First-principles data

According to LDA, TiMn2S6 [C2/m] has a near-Fermi-level density of states (DOS, window half-width ≈ 0.2 eV) of 0.379 states/eV per atom, a spin polarization near the Fermi level of -23.49 % and a largest local spin magnetic moment μ_spin of 2.656 μB.
At the MS1 level, the (11-20) surface of HfZrCTe [P-3m1] (8.7 Å film) shows a near-Fermi-level density of states (DOS, window half-width ≈ 0.2 eV) of 0.561 states/eV per atom.